Simulation summary

According to r²SCAN+SOC, the (10-10) surface plane of Bi2Pt (space group No. 157) (17.3 Å film) has a vacuum work function of 4.22 eV.
At the PBE level, P substituting for O (P_O) (next to 1 Si) in Sn2HfSiO8 (space group No. 65) (1 in 16) shows a net spin magnetic moment per cell of 1 Bohr magnetons and a maximum local spin moment of 0.879 Bohr magnetons.
At the MACE-MPA-0 (machine-learned potential) level, Ca4SeS3O12 (space group No. 6) shows a shear modulus (VRH average) of 27.17 GPa, a modulus of elasticity (Hill average) of 71.15 GPa, a maximum zone-centre vibrational frequency of the computational cell of 876.8 cm⁻¹, an energy relative to the composition-weighted average of CaSeO3 and CaSO3 in their Pnma forms of 5.877 meV atom⁻¹, a Poisson's ratio (Voigt–Reuss–Hill average) of 0.309 and a longitudinal sound speed in the polycrystalline material of 5.701 km s⁻¹.
According to PBEsol, NbMoN2 (space group P-6m2) has a DOS near EF (about ±0.4 eV) of 0.413 states/eV per atom.
At the r²SCAN level, the (100) surface plane of monoclinic Ga2O3 (11.9 Å film) shows an E_vac − E_VBM of 7.32 eV.
At the r²SCAN+rVV10 level, a neutral Pb vacancy in rucklidgeite (PbBi2Te4) (space group R-3m) (28-atom cell, from the pure elements) (remark: doubtful: it includes the strain energy of another functional's geometry) shows a formation energy E_f of 2.45 eV.
At the PBE level, the (11-20) surface plane of NiPd (space group No. 166) (4.0 Å film) shows a vacuum work function of 4.62 eV.
At the PBEsol level, P substituting for S in pyrite-type NiS2 (space group Pa-3) (1 in 16) shows an energy of substitution of -0.21 eV.